Computed values

CAM-B3LYP gives ZnGePAs in Cc a calculated VBM–CBM gap of 4.00 eV.
WC predicts that K2Li4BiSb in Pmm2 (under uniaxial strain of -2.25% in the [001] direction, other dimensions fixed) has a calculated VBM–CBM gap of 0.64 eV.